{"formula": "Al(CH3)F2* → AlF2* + CH3* on the Al-terminated γ-TiAl (110) surface", "xc": "RPBE//rev-vdW-DF2", "remark": "this method puts whole depositions too far uphill", "reaction energy with each species adsorbed separately [eV]": 0.50}
{"formula": "elementary step N2H4* + Cl* ⟶ NH2NH* + HCl* on Cl-precovered Mo(110) at 5.3 Cl per nm²", "case": "slab cell with a surface area of 1.12 nm²", "xc": "optB88-vdW//rev-vdW-DF2", "remark": "not checked against measurements; the layer rearranges into a higher form than its reference, and a lower one may exist; an adsorbed state may be short-lived", "reaction energy with each species adsorbed separately [eV]": 0.85}